Calculated properties

crystal; symmetry; method; result
InCa3N3; Cmcm; DFT-HSE06; V/N 17 A^3/atom
LaN2; I4/mmm; LAK; near-Fermi-level density of states (DOS, window half-width ≈ 0.4 eV) 0.570 states/eV per atom